Simulation summary

Crystal, Symmetry, Method, Result
Mg2NiSi2, C2/m, DFT-r2SCAN, states at the Fermi level per eV per atom of its element (Ni 3d) 0.37; states at the Fermi level per eV per atom of its element (Si 3p) 0.38
La4P3, I-43d, r²SCAN+rVV10, interband ε2 (0.5 eV) 44; interband ε2 (0.75 eV) 18; interband ε2 (1 eV) 19; interband ε2 (1.25 eV) 18; interband ε2 (1.5 eV) 16; interband ε2 (2 eV) 8.2
Na6VH8, Fm-3m, DFT-r2SCAN, volume 13.5 Å³ per atom
Sc6Ni16Al7, Fm-3m, DFT-r2SCAN, plasma frequency 3.14 eV; rms Fermi velocity 2.62 ×10⁵ m/s; resistivity times mean free path 14.3 ×10⁻¹⁶ Ω m²